Relaxed structures from a DFT study of Co substituting for Ru at the coincidence interface of RuAl(110) with Ta-terminated WC-type TaN(0001)

They can include metastable forms and reference structures, such as a clean host or a free molecule. Learned potentials proposed many of the starting structures, and made any amorphous part.

A periodic cell (Al72CoN60Ru71Ta80, net moment 0.2 μB), relaxed in r2SCAN with the first 64 atoms held:
284
Lattice="5.9655 8.4365 0 -11.931 8.4365 0 0.6049 -0.4314 24.0188" pbc="T T T"
Ru -0.198 3.877 0.05
Ru 2.674 3.873 0.046
Ru -9.371 7.977 0.029
Ru 2.785 8.096 0.05
Ru 5.657 8.091 0.046
Ru -6.388 12.195 0.029
Ru -3.021 3.96 0.136
Ru -6.536 7.944 0.085
Ru -0.039 8.178 0.136
Ru -3.553 12.163 0.085
Al -7.869 5.762 0.229
Al -4.887 9.981 0.229
Al 1.196 1.733 0.281
Al -4.742 5.963 0.293
Al 4.179 5.951 0.281
Al -1.648 6.105 0.28
Al -1.759 10.181 0.293
Al 1.334 10.323 0.28
Al -1.744 1.773 0.514
Al 1.239 5.992 0.514
Al -7.832 10.123 0.498
Al -4.849 14.341 0.498
N -7.121 5.087 20.329
N -4.138 9.305 20.329
N 0.288 2.91 20.411
N 2.993 4.179 20.408
N -2.124 4.574 20.388
N 0.577 5.854 20.417
N -4.454 6.329 20.361
N -9.497 6.762 20.38
N 3.271 7.128 20.411
N -1.829 7.568 20.38
N -6.803 8.029 20.374
N 5.976 8.397 20.408
N 0.858 8.792 20.388
N -9.223 9.69 20.395
N 3.56 10.072 20.417
N -1.472 10.547 20.361
N -6.514 10.981 20.38
N 1.154 11.786 20.38
N -3.82 12.247 20.374
N -6.24 13.908 20.395
Ta -5.48 4.962 21.841
Ta -7.744 6.663 21.811
Ta -5.074 7.925 21.828
Ta -2.498 9.18 21.841
Ta -4.761 10.881 21.811
Ta -2.091 12.143 21.828
Ta -0.699 1.495 21.908
Ta 2.005 2.802 21.868
Ta -3.192 3.158 21.86
Ta -0.463 4.375 21.855
Ta 2.284 5.713 21.908
Ta -2.798 6.119 21.855
Ta 4.987 7.02 21.868
Ta -0.21 7.376 21.86
Ta -10.173 8.265 21.854
Ta 2.52 8.593 21.855
Ta -7.499 9.578 21.879
Ta 0.185 10.337 21.855
Ta -7.19 12.484 21.854
Ta -4.517 13.796 21.879
Ru -2.602 7.623 24.012
Ru 0.381 11.841 24.012
Al -4.739 3.882 2.291
Ru -6.281 5.933 2.285
Ru -3.243 5.974 2.321
Al -10.756 8.017 2.335
Al -4.774 8.024 2.272
Al -1.759 8.1 2.292
Ru -6.264 10.117 2.337
Ru -3.3 10.151 2.282
Ru -0.261 10.192 2.321
Al -7.774 12.236 2.334
Al -1.794 12.241 2.271
Ru -3.281 14.334 2.337
Ru -0.244 1.739 2.411
Al -1.722 3.863 2.392
Al 1.209 3.88 2.357
Ru -0.29 5.99 2.387
Ru 2.737 5.959 2.412
Al -7.817 8.03 2.363
Al 1.261 8.082 2.392
Al 4.192 8.099 2.358
Ru -9.309 10.163 2.392
Ru 2.693 10.208 2.387
Al -4.833 12.248 2.363
Ru -6.326 14.382 2.392
Al -4.765 5.944 4.438
Ru -9.262 8.045 4.438
Ru -6.252 8.037 4.412
Ru -3.272 8.054 4.421
Al -1.786 10.162 4.435
Ru -6.28 12.264 4.437
Ru -3.271 12.254 4.415
Ru -0.291 12.272 4.413
Al -1.778 1.747 4.513
Al 1.19 1.74 4.539
Ru 2.691 3.844 4.461
Ru -3.271 3.853 4.455
Ru -0.289 3.861 4.482
Al -7.751 5.932 4.451
Al -1.787 5.962 4.508
Al 1.204 5.965 4.516
Al 4.173 5.959 4.54
Ru -0.29 8.07 4.456
Ru 2.692 8.078 4.483
Ru 5.674 8.062 4.463
Al -7.752 10.15 4.465
Al -4.767 10.15 4.45
Al 1.196 10.181 4.507
Al -4.769 14.368 4.463
Al -4.766 3.831 6.549
Al -7.75 8.046 6.493
Al -4.765 8.04 6.535
Al -4.766 12.261 6.491
Al -1.791 12.259 6.529
Ru -0.301 1.753 6.622
Al -1.795 3.857 6.604
Al 1.198 3.856 6.569
Ru -6.265 5.931 6.557
Ru -3.284 5.962 6.612
Ru -0.295 5.963 6.63
Ru 2.682 5.97 6.623
Al -1.796 8.045 6.566
Al -10.724 8.071 6.558
Al 1.187 8.072 6.606
Al 4.181 8.072 6.572
Ru -3.284 10.13 6.568
Ru -9.22 10.177 6.583
Ru -6.255 10.151 6.567
Ru -0.312 10.155 6.596
Ru 2.692 10.179 6.627
Al -7.742 12.288 6.554
Ru -6.237 14.394 6.583
Ru -3.277 14.371 6.566
Al -4.83 5.923 8.645
Ru -6.29 8.042 8.624
Ru -9.181 8.053 8.633
Ru -6.204 12.27 8.629
Ru -3.336 12.253 8.628
Al 1.265 1.749 8.662
Ru -3.307 3.836 8.743
Ru -0.269 3.872 8.723
Ru 2.692 3.878 8.671
Al -7.761 5.902 8.672
Al -1.818 5.932 8.747
Al 4.247 5.968 8.663
Co -3.29 8.004 8.658
Ru -0.362 8.049 8.743
Ru 2.708 8.087 8.727
Ru 5.676 8.095 8.672
Al -4.771 10.112 8.669
Al -1.874 10.117 8.658
Al 1.179 10.132 8.748
Al -7.728 10.196 8.687
Ru -0.298 12.221 8.665
Al -4.745 14.416 8.688
Al -1.767 1.774 8.762
Al 1.21 5.996 8.763
Al -4.802 8.01 10.484
Al -10.686 8.098 10.529
Al -1.854 12.234 10.511
Al -7.705 12.315 10.528
Al -1.767 3.857 10.741
Al -7.732 8.058 10.738
Al 1.205 8.079 10.738
Al -4.759 12.275 10.742
Al -4.89 3.655 10.784
Al 1.326 4.003 10.768
Al -1.931 7.881 10.762
Al 4.314 8.216 10.767
Ru -0.04 1.856 10.913
Ru -3.543 5.849 10.913
Ru 2.939 6.075 10.914
Ru -0.576 10.056 10.928
Ru -6.375 5.869 10.98
Ru -0.251 5.953 11.036
Ru -3.4 10.069 10.966
Ru -9.142 10.198 10.988
Ru -6.261 10.19 10.972
Ru 2.748 10.164 11.041
Ru -6.163 14.416 10.989
Ru -3.281 14.413 10.978
Ta -5.103 7.895 13.138
Ta -2.128 12.111 13.147
Ta -7.262 12.471 13.15
Ta -0.802 1.467 13.21
Ta 1.923 2.692 13.206
Ta -3.091 3.264 13.209
Ta -0.413 4.423 13.204
Ta -5.355 4.973 13.219
Ta 2.181 5.685 13.21
Ta -2.682 6.225 13.204
Ta -7.783 6.585 13.177
Ta 4.905 6.911 13.208
Ta -0.109 7.481 13.207
Ta -10.245 8.253 13.151
Ta 2.57 8.641 13.203
Ta -2.371 9.188 13.219
Ta -7.539 9.562 13.172
Ta 0.299 10.443 13.207
Ta -4.8 10.804 13.178
Ta -4.558 13.779 13.175
N -7.107 5.08 14.645
N -6.831 8.013 14.632
N -4.124 9.298 14.644
N -9.254 9.667 14.645
N -6.547 10.939 14.635
N -3.851 12.232 14.636
N -6.272 13.886 14.646
N -3.566 15.157 14.636
N 0.261 2.882 14.678
N -4.734 3.39 14.708
N 2.964 4.169 14.651
N -2.068 4.629 14.69
N 0.556 5.869 14.682
N -4.413 6.341 14.651
N 3.243 7.1 14.678
N -1.751 7.608 14.707
N 5.947 8.387 14.651
N 0.915 8.847 14.69
N 3.538 10.087 14.682
N -1.431 10.557 14.653
Ta -0.706 1.501 16.097
Ta 1.981 2.774 16.086
Ta -3.071 3.216 16.1
Ta -0.399 4.461 16.099
Ta -5.443 4.926 16.084
Ta 2.277 5.719 16.097
Ta -2.761 6.183 16.091
Ta -7.835 6.609 16.061
Ta 4.964 6.993 16.086
Ta -0.088 7.434 16.1
Ta -5.143 7.881 16.051
Ta -10.242 8.265 16.061
Ta 2.583 8.679 16.099
Ta -2.46 9.144 16.084
Ta -7.546 9.545 16.066
Ta 0.222 10.401 16.093
Ta -4.853 10.827 16.062
Ta -2.16 12.099 16.053
Ta -7.259 12.483 16.061
Ta -4.564 13.764 16.068
N 0.295 2.91 17.54
N 2.986 4.185 17.532
N -2.084 4.613 17.537
N -7.141 5.061 17.502
N 0.597 5.867 17.542
N -4.457 6.33 17.513
N -9.534 6.738 17.509
N 3.277 7.128 17.54
N -1.779 7.579 17.53
N -6.838 8.017 17.503
N 5.969 8.403 17.532
N 0.899 8.831 17.537
N -4.158 9.279 17.502
N -9.236 9.676 17.52
N 3.58 10.085 17.542
N -1.474 10.548 17.514
N -6.551 10.956 17.509
N 1.204 11.797 17.53
N -3.855 12.236 17.504
N -6.254 13.895 17.52
Ta -7.831 6.616 18.938
Ta -5.145 7.881 18.941
Ta -4.848 10.834 18.939
Ta -2.162 12.099 18.941
Ta -0.701 1.505 18.995
Ta 1.992 2.781 18.975
Ta -3.088 3.194 18.977
Ta -0.405 4.459 18.982
Ta -5.451 4.919 18.953
Ta 2.282 5.724 18.995
Ta -2.78 6.162 18.965
Ta 4.975 6.999 18.975
Ta -0.106 7.412 18.977
Ta -10.228 8.283 18.963
Ta 2.578 8.678 18.982
Ta -2.468 9.137 18.953
Ta -7.534 9.562 18.966
Ta 0.203 10.38 18.966
Ta -7.245 12.501 18.963
Ta -4.551 13.78 18.967

A periodic cell (Al72CoN60Ru71Ta80, net moment 0.3 μB), relaxed in r2SCAN with the first 64 atoms held:
284
Lattice="5.9655 8.4365 0 -11.931 8.4365 0 0.6049 -0.4314 24.0188" pbc="T T T"
Ru -0.198 3.877 0.05
Ru 2.674 3.873 0.046
Ru -9.371 7.977 0.029
Ru 2.785 8.096 0.05
Ru 5.657 8.091 0.046
Ru -6.388 12.195 0.029
Ru -3.021 3.96 0.136
Ru -6.536 7.944 0.085
Ru -0.039 8.178 0.136
Ru -3.553 12.163 0.085
Al -7.869 5.762 0.229
Al -4.887 9.981 0.229
Al 1.196 1.733 0.281
Al -4.742 5.963 0.293
Al 4.179 5.951 0.281
Al -1.648 6.105 0.28
Al -1.759 10.181 0.293
Al 1.334 10.323 0.28
Al -1.744 1.773 0.514
Al 1.239 5.992 0.514
Al -7.832 10.123 0.498
Al -4.849 14.341 0.498
N -7.121 5.087 20.329
N -4.138 9.305 20.329
N 0.288 2.91 20.411
N 2.993 4.179 20.408
N -2.124 4.574 20.388
N 0.577 5.854 20.417
N -4.454 6.329 20.361
N -9.497 6.762 20.38
N 3.271 7.128 20.411
N -1.829 7.568 20.38
N -6.803 8.029 20.374
N 5.976 8.397 20.408
N 0.858 8.792 20.388
N -9.223 9.69 20.395
N 3.56 10.072 20.417
N -1.472 10.547 20.361
N -6.514 10.981 20.38
N 1.154 11.786 20.38
N -3.82 12.247 20.374
N -6.24 13.908 20.395
Ta -5.48 4.962 21.841
Ta -7.744 6.663 21.811
Ta -5.074 7.925 21.828
Ta -2.498 9.18 21.841
Ta -4.761 10.881 21.811
Ta -2.091 12.143 21.828
Ta -0.699 1.495 21.908
Ta 2.005 2.802 21.868
Ta -3.192 3.158 21.86
Ta -0.463 4.375 21.855
Ta 2.284 5.713 21.908
Ta -2.798 6.119 21.855
Ta 4.987 7.02 21.868
Ta -0.21 7.376 21.86
Ta -10.173 8.265 21.854
Ta 2.52 8.593 21.855
Ta -7.499 9.578 21.879
Ta 0.185 10.337 21.855
Ta -7.19 12.484 21.854
Ta -4.517 13.796 21.879
Ru -2.602 7.623 24.012
Ru 0.381 11.841 24.012
Al -4.739 3.882 2.29
Ru -6.282 5.933 2.284
Ru -3.242 5.973 2.322
Al -10.757 8.018 2.334
Al -4.776 8.024 2.269
Al -1.757 8.1 2.29
Ru -6.264 10.118 2.337
Ru -3.3 10.152 2.283
Ru -0.26 10.192 2.321
Al -7.774 12.237 2.335
Al -1.793 12.242 2.269
Ru -3.281 14.336 2.336
Ru -0.245 1.74 2.411
Al -1.719 3.863 2.393
Al 1.208 3.88 2.359
Ru -0.289 5.989 2.386
Ru 2.737 5.958 2.412
Al -7.818 8.031 2.362
Al 1.262 8.081 2.391
Al 4.192 8.098 2.358
Ru -9.309 10.164 2.392
Ru 2.695 10.209 2.387
Al -4.835 12.25 2.363
Ru -6.327 14.383 2.392
Al -7.751 5.933 4.449
Al -4.766 5.944 4.436
Ru -9.264 8.046 4.437
Ru -6.253 8.039 4.411
Ru -3.272 8.053 4.413
Al -4.768 10.151 4.449
Al -1.785 10.162 4.433
Ru -6.282 12.264 4.439
Ru -3.27 12.257 4.413
Ru -0.289 12.273 4.413
Al -1.775 1.746 4.516
Al 1.188 1.742 4.541
Ru 2.69 3.844 4.463
Ru -3.269 3.852 4.455
Ru -0.29 3.86 4.488
Al -1.781 5.962 4.508
Al 1.204 5.964 4.516
Al 4.171 5.959 4.542
Ru -0.288 8.07 4.453
Ru 2.694 8.078 4.481
Ru 5.674 8.062 4.461
Al -7.756 10.151 4.466
Al 1.2 10.18 4.506
Al -4.771 14.368 4.463
Al -7.754 8.049 6.49
Al -4.771 8.04 6.527
Al -4.77 12.265 6.493
Al -1.788 12.26 6.53
Ru -0.298 1.767 6.637
Al -4.767 3.827 6.55
Al -1.779 3.852 6.615
Al 1.19 3.854 6.579
Ru -6.268 5.929 6.554
Ru -3.281 5.934 6.595
Ru -0.287 5.941 6.646
Ru 2.678 5.968 6.627
Al -1.781 8.041 6.551
Al -10.727 8.073 6.555
Al 1.189 8.07 6.603
Al 4.183 8.074 6.566
Ru -3.283 10.145 6.553
Ru -9.227 10.181 6.588
Ru -6.261 10.155 6.566
Ru -0.304 10.157 6.59
Ru 2.698 10.181 6.631
Al -7.749 12.29 6.559
Ru -6.238 14.396 6.584
Ru -3.279 14.375 6.565
Al -4.838 5.92 8.647
Ru -6.322 8.046 8.624
Ru -9.191 8.055 8.631
Al -1.857 10.138 8.646
Ru -6.214 12.273 8.632
Ru -3.339 12.263 8.626
Al 1.254 1.757 8.665
Ru -3.278 3.836 8.74
Co -0.262 3.871 8.717
Ru 2.657 3.878 8.678
Al -7.764 5.903 8.673
Al -1.778 5.907 8.746
Al 4.244 5.968 8.663
Ru -3.28 8.003 8.667
Ru -0.32 8.049 8.746
Ru 2.718 8.09 8.718
Ru 5.673 8.103 8.67
Al -4.781 10.122 8.673
Al 1.188 10.138 8.748
Al -7.737 10.202 8.688
Ru -0.293 12.224 8.672
Al -4.752 14.419 8.689
Al -1.752 1.791 8.76
Al 1.203 5.986 8.761
Al -4.844 8.011 10.511
Al -10.696 8.107 10.53
Al -1.862 12.233 10.513
Al -7.718 12.318 10.529
Al -1.743 3.867 10.719
Al -7.744 8.059 10.741
Al 1.222 8.089 10.738
Al -4.764 12.278 10.741
Al -4.883 3.653 10.783
Al 1.316 3.998 10.763
Al -1.909 7.872 10.783
Al 4.311 8.214 10.766
Ru -0.064 1.884 10.886
Ru -3.545 5.837 10.924
Ru 2.928 6.074 10.908
Ru -0.573 10.058 10.929
Ru -6.383 5.863 10.988
Ru -0.23 5.947 11.021
Ru -3.405 10.081 10.99
Ru -9.155 10.198 10.984
Ru -6.272 10.199 10.979
Ru 2.768 10.175 11.036
Ru -6.167 14.419 10.988
Ru -3.288 14.417 10.98
Ta -5.107 7.895 13.148
Ta -2.125 12.113 13.149
Ta -0.799 1.465 13.204
Ta 1.923 2.692 13.206
Ta -3.087 3.262 13.204
Ta -0.414 4.422 13.201
Ta -5.355 4.971 13.219
Ta 2.18 5.683 13.208
Ta -2.684 6.224 13.207
Ta -7.786 6.587 13.18
Ta 4.904 6.91 13.208
Ta -0.109 7.479 13.205
Ta -10.247 8.252 13.151
Ta 2.571 8.642 13.203
Ta -2.372 9.189 13.221
Ta -7.543 9.562 13.174
Ta 0.3 10.442 13.206
Ta -4.803 10.805 13.18
Ta -7.263 12.471 13.15
Ta -4.56 13.779 13.176
N -7.107 5.08 14.646
N -6.833 8.014 14.636
N -4.125 9.299 14.646
N -9.256 9.667 14.645
N -6.55 10.939 14.637
N -3.85 12.232 14.637
N -6.273 13.885 14.647
N -3.567 15.157 14.637
N 0.26 2.882 14.676
N -4.733 3.389 14.707
N 2.963 4.168 14.651
N -2.067 4.628 14.688
N 0.556 5.868 14.68
N -4.414 6.34 14.654
N 3.243 7.1 14.678
N -1.751 7.608 14.707
N 5.946 8.386 14.651
N 0.915 8.846 14.688
N 3.542 10.087 14.678
N -1.431 10.558 14.654
Ta -0.706 1.501 16.095
Ta 1.98 2.775 16.086
Ta -3.07 3.215 16.099
Ta -0.399 4.461 16.098
Ta -5.442 4.926 16.085
Ta 2.277 5.719 16.097
Ta -2.76 6.182 16.092
Ta -7.836 6.609 16.063
Ta 4.963 6.993 16.086
Ta -0.087 7.434 16.099
Ta -5.143 7.881 16.054
Ta -10.243 8.265 16.062
Ta 2.584 8.679 16.098
Ta -2.46 9.144 16.085
Ta -7.547 9.546 16.068
Ta 0.223 10.401 16.092
Ta -4.853 10.827 16.063
Ta -2.16 12.099 16.054
Ta -7.26 12.483 16.062
Ta -4.564 13.764 16.068
N 0.294 2.91 17.54
N 2.986 4.185 17.532
N -2.083 4.612 17.536
N -7.141 5.061 17.503
N 0.597 5.867 17.541
N -4.456 6.329 17.514
N 3.277 7.128 17.54
N -1.779 7.579 17.53
N -6.838 8.018 17.505
N 5.968 8.404 17.532
N 0.899 8.831 17.536
N -4.158 9.279 17.503
N -9.237 9.677 17.52
N 3.58 10.085 17.541
N -1.474 10.547 17.514
N -6.552 10.956 17.51
N 1.204 11.797 17.53
N -3.855 12.236 17.505
N -6.254 13.895 17.521
N -3.569 15.174 17.51
Ta -7.831 6.616 18.939
Ta -5.145 7.881 18.942
Ta -4.848 10.834 18.939
Ta -2.162 12.099 18.942
Ta -0.701 1.505 18.995
Ta 1.992 2.781 18.975
Ta -3.088 3.194 18.976
Ta -0.405 4.459 18.981
Ta -5.451 4.919 18.953
Ta 2.282 5.724 18.995
Ta -2.779 6.162 18.965
Ta 4.975 6.999 18.975
Ta -0.105 7.412 18.976
Ta -10.228 8.283 18.963
Ta 2.578 8.678 18.982
Ta -2.468 9.137 18.953
Ta -7.534 9.562 18.967
Ta 0.203 10.38 18.965
Ta -7.246 12.501 18.963
Ta -4.552 13.78 18.967

A periodic cell (Al72CoN60Ru71Ta80, net moment 0.4 μB), relaxed in r2SCAN with the first 64 atoms held:
284
Lattice="5.9655 8.4365 0 -11.931 8.4365 0 0.6049 -0.4314 24.0188" pbc="T T T"
Ru -0.198 3.877 0.05
Ru 2.674 3.873 0.046
Ru -9.371 7.977 0.029
Ru 2.785 8.096 0.05
Ru 5.657 8.091 0.046
Ru -6.388 12.195 0.029
Ru -3.021 3.96 0.136
Ru -6.536 7.944 0.085
Ru -0.039 8.178 0.136
Ru -3.553 12.163 0.085
Al -7.869 5.762 0.229
Al -4.887 9.981 0.229
Al 1.196 1.733 0.281
Al -4.742 5.963 0.293
Al 4.179 5.951 0.281
Al -1.648 6.105 0.28
Al -1.759 10.181 0.293
Al 1.334 10.323 0.28
Al -1.744 1.773 0.514
Al 1.239 5.992 0.514
Al -7.832 10.123 0.498
Al -4.849 14.341 0.498
N -7.121 5.087 20.329
N -4.138 9.305 20.329
N 0.288 2.91 20.411
N 2.993 4.179 20.408
N -2.124 4.574 20.388
N 0.577 5.854 20.417
N -4.454 6.329 20.361
N -9.497 6.762 20.38
N 3.271 7.128 20.411
N -1.829 7.568 20.38
N -6.803 8.029 20.374
N 5.976 8.397 20.408
N 0.858 8.792 20.388
N -9.223 9.69 20.395
N 3.56 10.072 20.417
N -1.472 10.547 20.361
N -6.514 10.981 20.38
N 1.154 11.786 20.38
N -3.82 12.247 20.374
N -6.24 13.908 20.395
Ta -5.48 4.962 21.841
Ta -7.744 6.663 21.811
Ta -5.074 7.925 21.828
Ta -2.498 9.18 21.841
Ta -4.761 10.881 21.811
Ta -2.091 12.143 21.828
Ta -0.699 1.495 21.908
Ta 2.005 2.802 21.868
Ta -3.192 3.158 21.86
Ta -0.463 4.375 21.855
Ta 2.284 5.713 21.908
Ta -2.798 6.119 21.855
Ta 4.987 7.02 21.868
Ta -0.21 7.376 21.86
Ta -10.173 8.265 21.854
Ta 2.52 8.593 21.855
Ta -7.499 9.578 21.879
Ta 0.185 10.337 21.855
Ta -7.19 12.484 21.854
Ta -4.517 13.796 21.879
Ru -2.602 7.623 24.012
Ru 0.381 11.841 24.012
Al -4.737 3.882 2.291
Ru -6.281 5.932 2.284
Ru -3.241 5.973 2.32
Al -10.756 8.017 2.335
Al -4.774 8.023 2.269
Al -1.756 8.1 2.29
Ru -6.263 10.117 2.336
Ru -3.298 10.151 2.284
Ru -0.258 10.192 2.321
Al -7.773 12.236 2.335
Al -1.792 12.241 2.269
Ru -3.279 14.335 2.337
Ru -0.244 1.739 2.413
Al -1.721 3.862 2.392
Al 1.211 3.88 2.357
Ru -0.288 5.989 2.387
Ru 2.739 5.958 2.412
Al -7.815 8.03 2.362
Al 1.264 8.081 2.391
Al 4.193 8.097 2.357
Ru -9.308 10.163 2.392
Ru 2.695 10.208 2.386
Al -4.832 12.248 2.363
Ru -6.325 14.381 2.392
Al -4.764 5.942 4.435
Ru -9.26 8.044 4.436
Ru -6.249 8.037 4.412
Ru -3.271 8.053 4.412
Al -4.765 10.15 4.449
Al -1.782 10.161 4.436
Ru -6.278 12.263 4.438
Ru -3.266 12.256 4.414
Ru -0.287 12.27 4.413
Al -1.777 1.745 4.517
Al 1.191 1.739 4.542
Ru 2.693 3.841 4.462
Ru -3.268 3.851 4.459
Ru -0.288 3.859 4.482
Al -7.746 5.932 4.452
Al -1.782 5.961 4.506
Al 1.207 5.964 4.516
Al 4.174 5.958 4.539
Ru -0.285 8.07 4.452
Ru 2.696 8.079 4.482
Ru 5.676 8.061 4.462
Al -7.75 10.149 4.463
Al 1.203 10.18 4.506
Al -4.768 14.367 4.463
Al -7.747 8.043 6.489
Al -4.765 8.037 6.528
Al -1.783 8.044 6.546
Al -4.765 12.264 6.493
Al -1.778 12.258 6.532
Ru -0.301 1.752 6.627
Al -4.76 3.827 6.555
Al -1.795 3.851 6.612
Al 1.2 3.852 6.57
Ru -6.257 5.924 6.559
Ru -3.283 5.922 6.604
Ru -0.291 5.956 6.63
Ru 2.686 5.967 6.623
Al -10.721 8.07 6.554
Al 1.199 8.071 6.603
Al 4.18 8.074 6.57
Ru -3.281 10.146 6.555
Ru -9.216 10.175 6.583
Ru -6.255 10.151 6.565
Ru -0.295 10.157 6.593
Ru 2.695 10.196 6.645
Al -7.739 12.287 6.557
Ru -6.235 14.396 6.583
Ru -3.272 14.37 6.566
Ru -6.313 8.041 8.624
Ru -9.182 8.05 8.63
Al -1.848 10.136 8.647
Ru -6.2 12.27 8.633
Ru -3.324 12.26 8.627
Al 1.266 1.747 8.663
Co -3.306 3.829 8.728
Ru -0.291 3.864 8.723
Ru 2.691 3.874 8.672
Al -7.753 5.899 8.673
Al -4.822 5.909 8.65
Al -1.811 5.899 8.746
Al 4.251 5.964 8.663
Ru -3.274 7.997 8.669
Ru -0.32 8.046 8.734
Ru 2.719 8.087 8.729
Ru 5.679 8.094 8.667
Al -4.774 10.118 8.675
Al 1.201 10.138 8.749
Al -7.727 10.197 8.688
Ru -0.255 12.222 8.679
Al -4.744 14.414 8.688
Al -1.782 1.782 8.759
Al 1.215 5.987 8.763
Al -4.833 8.001 10.512
Al -10.688 8.097 10.528
Al -1.845 12.228 10.512
Al -7.705 12.312 10.53
Al -1.796 3.847 10.719
Al -7.733 8.055 10.741
Al 1.207 8.062 10.738
Al -4.749 12.273 10.741
Al -4.861 3.651 10.78
Al 1.329 3.992 10.763
Al -1.896 7.871 10.783
Al 4.321 8.209 10.764
Ru -0.051 1.856 10.907
Ru -3.521 5.81 10.902
Ru 2.941 6.07 10.913
Ru -0.555 10.056 10.923
Ru -6.369 5.862 10.982
Ru -0.249 5.929 11.036
Ru -3.395 10.075 10.987
Ru -9.146 10.194 10.989
Ru -6.263 10.195 10.98
Ru 2.75 10.157 11.021
Ru -6.159 14.413 10.99
Ru -3.278 14.412 10.978
Ta -5.111 7.892 13.149
Ta -2.129 12.112 13.149
Ta -0.802 1.468 13.209
Ta 1.92 2.693 13.207
Ta -3.095 3.265 13.206
Ta -0.416 4.425 13.199
Ta -5.358 4.97 13.219
Ta 2.178 5.687 13.209
Ta -2.689 6.228 13.204
Ta -7.787 6.586 13.179
Ta 4.904 6.911 13.207
Ta -0.112 7.483 13.209
Ta -10.247 8.253 13.15
Ta 2.568 8.646 13.2
Ta -2.376 9.188 13.22
Ta -7.544 9.561 13.175
Ta 0.296 10.445 13.206
Ta -4.803 10.806 13.181
Ta -7.264 12.472 13.152
Ta -4.56 13.778 13.175
N -7.109 5.079 14.646
N -6.835 8.014 14.637
N -4.127 9.299 14.646
N -9.257 9.668 14.646
N -6.551 10.939 14.637
N -3.853 12.232 14.638
N -6.274 13.886 14.646
N -3.568 15.158 14.637
N 0.259 2.882 14.676
N -4.735 3.39 14.707
N 2.962 4.17 14.65
N -2.071 4.631 14.686
N 0.554 5.869 14.681
N -4.417 6.339 14.655
N 3.242 7.102 14.676
N -1.753 7.608 14.707
N 5.945 8.387 14.651
N 0.913 8.847 14.688
N 3.537 10.088 14.68
N -1.433 10.558 14.654
Ta -0.708 1.502 16.096
Ta 1.979 2.775 16.086
Ta -3.072 3.216 16.099
Ta -0.401 4.461 16.097
Ta -5.444 4.926 16.085
Ta 2.275 5.72 16.097
Ta -2.762 6.183 16.091
Ta -7.837 6.609 16.063
Ta 4.962 6.994 16.086
Ta -0.089 7.434 16.1
Ta -5.145 7.881 16.054
Ta -10.244 8.265 16.062
Ta 2.582 8.68 16.098
Ta -2.461 9.144 16.085
Ta -7.548 9.546 16.068
Ta 0.221 10.401 16.092
Ta -4.854 10.827 16.064
Ta -2.162 12.099 16.054
Ta -7.261 12.483 16.062
Ta -4.566 13.764 16.068
N 0.293 2.911 17.54
N 2.985 4.186 17.532
N -2.085 4.613 17.536
N -7.142 5.061 17.503
N 0.596 5.867 17.541
N -4.457 6.329 17.514
N 3.276 7.129 17.54
N -1.78 7.579 17.53
N -6.839 8.018 17.505
N 5.968 8.404 17.532
N 0.898 8.831 17.536
N -4.159 9.28 17.503
N -9.238 9.677 17.52
N 3.579 10.086 17.541
N -1.475 10.548 17.514
N -6.553 10.956 17.51
N 1.203 11.797 17.53
N -3.856 12.236 17.505
N -6.255 13.895 17.52
N -3.57 15.174 17.51
Ta -7.832 6.616 18.939
Ta -5.145 7.881 18.942
Ta -4.849 10.834 18.939
Ta -2.162 12.099 18.942
Ta -0.702 1.506 18.995
Ta 1.991 2.781 18.975
Ta -3.089 3.194 18.976
Ta -0.406 4.46 18.981
Ta -5.451 4.919 18.953
Ta 2.281 5.724 18.995
Ta -2.78 6.162 18.965
Ta 4.974 7 18.975
Ta -0.106 7.412 18.976
Ta -10.229 8.283 18.963
Ta 2.577 8.678 18.982
Ta -2.469 9.137 18.953
Ta -7.535 9.562 18.967
Ta 0.203 10.38 18.966
Ta -7.246 12.501 18.963
Ta -4.552 13.78 18.967
